When a Cr atom (bonded to 6 C, and to 3 Ru of the surface) of intact adsorbed Cr(CO)6 on (2×2)-O_hcp/Ru(0001) at θ_O = 0.25 (adsorbed at a surface density of 0.99 × 10¹⁴ per cm²) is calculated with PBEsol ΔSCF on r²SCAN+rVV10 geometries (remark: not checked against measurements; at best metastable, as a reacted form is lower; less sure for a transition metal in a compound), the shift in Cr 2p3/2 core ionisation energy (binding energy plus adsorbate-free surface work function) relative to chromium attached to 6 C in Cr(CO)6 gas is -1.91 eV.